First-principles data

DFT-r2SCAN run on TaV4 (I4/m, No. 87) finished: volumetric mass density = 8.941 g/cm³, average nearest-neighbor distance = 2.605 Å, a = 6.837 Å, c-axis lattice parameter = 3.057 Å, average distance between V and its 8 nearest neighbours = 2.632 Å
OFR2 run on Rb2ZnSiTe4 (I-42m) finished: me* = 0.37 m_e
DFT-r2SCAN run on Sc4Nb3VSi4 (I-42m, No. 121) (remark: doubtful: the cell and its end members may not have kept one structure) finished: alloy formation enthalpy from the P4/nmm parent compounds ScNbSi and ScVSi = 11.77 meV/atom
DFT-PBEsol run on KAl2NbO6 (C2/m) (remark: without LO-TO splitting) finished: highest optical phonon frequency at Γ = 893 1/cm